Computed values

| Formula | Space group | Functional | Real permittivity ε′ at 633 nm | Imaginary relative permittivity (2nk) at 633 nm |
|---|---|---|---|---|
| intermetallic LaPd$_{4}$In$_{8}$ | I4/mmm, tetragonal | r²SCAN | -5.7 | 21 |
| copper cobalt palladium selenide Cu$_{2}$Co$_{3}$PdSe$_{8}$ | R3m, rhombohedral | r²SCAN | 4.1 | 19 |
| In4Sn3 | R-3m | r²SCAN | -38 | 20 |
| La2PdCu6Al3 | P2/m | r²SCAN | -5.5 | 11 |